DFT results

Crystal	Space group	Case	Method	Remark	Result
hydroxylated (101) face of α-cristobalite SiO$_2$ with 4.9 OH nm⁻² present as single silanols	-	band of the twist of SiH2 bonded to two O (one mode per cell) at the reacting site after the step O-SiH2I* + H2O → O-SiH2(OH)* + HI (earlier: SiH2I2 binds at O-H and loses I as HI), A$_{cell}$ = 1.6 nm²	r2SCAN+rVV10	such values missed their lab check in r2SCAN+rVV10; the product may have lower forms	ν̃_harm 781 cm^-1; harmonic wavenumber with deuterium substituted for hydrogen 570 cm^-1
diamond cubic Si	Fd-3m	Ga on Si's site next to interstitial F, charge 0, C1 symmetry, local vibrational mode: the only one, mainly a stretch of Si-F	RPBE at r2SCAN's lattice	-	harmonic mode frequency ω (64-site supercell, Brillouin zone sampled at one point) 686 cm^-1
hydroxylated α-Al2O3(0001), with 15.3 bridging OH per nm²	-	band of the skeletal bend at CH bonded to two C (mixed with the skeletal bend at C bonded to three C; one mode per cell) at the reacting site after the step O-H* + Hf(MeCp)2Me(OMe) → O-Hf(MeCp)2(OMe)* + CH4, 1.4 nm² cell	PBEsol	such values missed their lab check in r2SCAN+rVV10; the product may have lower forms	ν̃_harm 587 cm^-1
4H-SiC(0001) surface with each topmost Si atom terminated by one OH group	-	band of the bend of OH bonded to Si (the lower in wavenumber of 2 such; 11 modes per cell), A$_{cell}$ = 1.0 nm²	rev-vdW-DF2	an idealized termination	intensity-weighted mean harmonic frequency 989 cm^-1
(0001) face of beta-Si$_3$N$_4$ carrying 6.0 NH$_2$ sites and 6.0 NH sites per nm²	-	band of the antisymmetric N-C stretch of CH3 bonded to N (mixed with the skeletal bend at Si bonded to C and three N; 2 modes per cell) at the reacting site after the step N-H* + SiMe2(NMe2)2 → N-SiMe(NMe2)2* + CH4, A$_{cell}$ = 1.5 nm²	rev-vdW-DF2	such values missed their lab check in r2SCAN+rVV10; the product may have lower forms	intensity-weighted mean harmonic frequency 1165 cm^-1